According to r2SCAN, an O atom (bonded to 2 In and 1 Ga; 3.62 Å from the defect) at interstitial H (charge +1; as a hydroxyl; nearest metals Ga at 2.6 Å, Zn at 2.7 Å, In at 2.7 Å, In at 3.0 Å and In at 3.0 Å) in amorphous phase of InGaZnO4 (270 K/ps quench) (remark: not checked against measurements; a learned potential made the glass; includes a lasting rearrangement of the glass; without the cell's charged background, about 0.2 eV higher per unit of positive charge; with the core hole its sign may differ) has an initial-state contribution to the O 1s binding energy shift from the average over O atoms in the defect-free film of -0.16 eV and a defect-induced initial-state shift in the O 1s binding energy of the same atom of 0.03 eV.